EuYAl<sub>6</sub>(BO<sub>3</sub>)<sub>8</sub> (C2)
functional: r²SCAN shifted to the HSE06 gap
onset of direct absorption at 1 per μm: 2.95 eV
calculated onset above band gap: 0.02 eV
onset of direct absorption at 10 per μm: 2.97 eV
direct absorption at 589 nm: 0.00 per μm
efficiency of an ideal solar cell 0.5 μm thick by direct absorption: 4.9 %

C<sub>12</sub>H<sub>24</sub>N<sub>3</sub>O<sub>12</sub>Sm (R3)
functional: r²SCAN+rVV10 shifted to the HSE06 gap
remark: 4f levels left out
onset of direct absorption at 1 per μm: 6.71 eV
calculated onset above band gap: 0.09 eV
onset of direct absorption at 10 per μm: 6.75 eV
direct absorption at 589 nm: 0.00 per μm
efficiency of an ideal solar cell 0.5 μm thick by direct absorption: 0.0 %

SrAsO3 (P1)
functional: r²SCAN shifted to the HSE06 gap
onset of direct absorption at 1 per μm: 5.20 eV
calculated onset above band gap: 0.40 eV
onset of direct absorption at 10 per μm: 5.33 eV
direct absorption at 589 nm: 0.00 per μm
efficiency of an ideal solar cell 0.5 μm thick by direct absorption: 0.0 %

K2MgZnF6 (P4/mmm)
functional: r²SCAN shifted to the HSE06 gap
onset of direct absorption at 1 per μm: 9.18 eV
calculated onset above band gap: 1.52 eV
onset of direct absorption at 10 per μm: 9.41 eV
direct absorption at 589 nm: 0.00 per μm
efficiency of an ideal solar cell 0.5 μm thick by direct absorption: 0.0 %

NaAuCl<sub>6</sub> (C2/m)
functional: r²SCAN+rVV10 shifted to the HSE06 gap
onset of direct absorption at 1 per μm: 3.22 eV
calculated onset above band gap: 0.17 eV
onset of direct absorption at 10 per μm: 3.60 eV
direct absorption at 589 nm: 0.00 per μm
efficiency of an ideal solar cell 0.5 μm thick by direct absorption: 2.6 %

Cs6Au2HCl3 (C2/m)
functional: r²SCAN+rVV10 shifted to the HSE06 gap
onset of direct absorption at 1 per μm: 3.61 eV
calculated onset above band gap: 0.25 eV
onset of direct absorption at 10 per μm: 4.41 eV
direct absorption at 589 nm: 0.00 per μm
efficiency of an ideal solar cell 0.5 μm thick by direct absorption: 0.8 %

NiGaCrO4 (P4122)
functional: r²SCAN+U shifted to the HSE06 gap
onset of direct absorption at 1 per μm: 4.69 eV
calculated onset above band gap: 0.21 eV
onset of direct absorption at 10 per μm: 5.02 eV
direct absorption at 589 nm: 0.00 per μm
efficiency of an ideal solar cell 0.5 μm thick by direct absorption: 0.0 %

MgPtO3 (R3c)
functional: r²SCAN shifted to the HSE06 gap
onset of direct absorption at 1 per μm: 2.92 eV
calculated onset above band gap: 0.10 eV
onset of direct absorption at 10 per μm: 3.22 eV
direct absorption at 589 nm: 0.00 per μm
efficiency of an ideal solar cell 0.5 μm thick by direct absorption: 5.5 %

Cr2Ti7O17 (P-1)
functional: r²SCAN+U shifted to the HSE06 gap
onset of direct absorption at 1 per μm: 3.06 eV
calculated onset above band gap: 0.26 eV
onset of direct absorption at 10 per μm: 3.97 eV
direct absorption at 589 nm: 0.00 per μm
efficiency of an ideal solar cell 0.5 μm thick by direct absorption: 3.9 %

Rb<sub>2</sub>NdTbS<sub>4</sub> (P2/m)
functional: r²SCAN+rVV10 shifted to the HSE06 gap
remark: 4f levels left out
onset of direct absorption at 1 per μm: 3.60 eV
calculated onset above band gap: 0.48 eV
onset of direct absorption at 10 per μm: 3.75 eV
direct absorption at 589 nm: 0.00 per μm
efficiency of an ideal solar cell 0.5 μm thick by direct absorption: 0.9 %

ScSbO<sub>3</sub> (C2/c)
functional: r²SCAN shifted to the HSE06 gap
onset of direct absorption at 1 per μm: 4.34 eV
calculated onset above band gap: 0.22 eV
onset of direct absorption at 10 per μm: 4.58 eV
direct absorption at 589 nm: 0.00 per μm
efficiency of an ideal solar cell 0.5 μm thick by direct absorption: 0.0 %

NaZn(OH)<sub>3</sub>·3H<sub>2</sub>O (P-1)
functional: r²SCAN+rVV10 shifted to the HSE06 gap
onset of direct absorption at 1 per μm: 5.73 eV
calculated onset above band gap: 0.11 eV
onset of direct absorption at 10 per μm: 6.50 eV
direct absorption at 589 nm: 0.00 per μm
efficiency of an ideal solar cell 0.5 μm thick by direct absorption: 0.0 %